r²SCAN ΔSCF on r²SCAN+rVV10 geometries predicts that a surface Si atom (bonded to 5 Si; 2.3 Å below the adsorbate-free surface's top heavy atom) beside reacted AlMe3 (split into C2H6Al (on Si) and CH3 (on Si)) on bare Si(111), with adatoms and rest atoms (2×2) (coverage 0.65 per nm²) (remark: its lab check passed, but had no case like this; the real surface's full reconstruction is left out; other products may be lower) has a BE(Si 2p3/2) relative to E_vac of the surface prior to adsorption (single-line experimental calibration) of 104.05 eV, an EB(Si 2p3/2) − EB(substrate Si 2p3/2) of -0.02 eV, an initial-state contribution to the Si 2p3/2 core-level shift relative to the substrate peak of 0.04 eV and a final-state contribution to the Si 2p3/2 core-level shift relative to the substrate peak of -0.06 eV.